Formula, System, Method, Remark, Result
Si-terminated ZrSi2(021) with one Si atom in the surface plane replaced by Cu, axes c < a < b, BEEF-vdW on rescaled rev-vdW-DF2 geometries, the same calculation in rev-vdW-DF2 missed its lab check on pure metals, "substitution energy (Cu taken from solid Cu, Si returned to solid Si) 0.91 eV"
Si-terminated tetragonal MoSi2(112) surface with one Si atom at 2.5 Å depth replaced by Ag, -, r2SCAN+rVV10 on rescaled rev-vdW-DF2 geometries, the same calculation in rev-vdW-DF2 missed its lab check on pure metals, "substitution energy (Ag taken from solid Ag, Si returned to solid Si) 3.05 eV; segregation energy (from the like site 4.4 Å deep, negative if this site is favored) -0.16 eV"
"B_Co in CoSi(100) (Co/Si-terminated, site depth 0.9 Å)", B moves off-site on relaxation, rev-vdW-DF2, this method missed its lab check on pure metals; the clean slab may be magnetic, "substitution energy (B taken from gaseous BH3 minus 3/2 H2, Co returned to ferromagnetic solid Co) 1.27 eV"
Ni in place of one Rh atom 4.3 Å below the Al/Rh-terminated RhAl(110) surface, -, RPBE on rescaled rev-vdW-DF2 geometries, the same calculation in rev-vdW-DF2 missed its lab check on pure metals, "substitution energy (Ni taken from ferromagnetic solid Ni, Rh returned to solid Rh) 1.08 eV"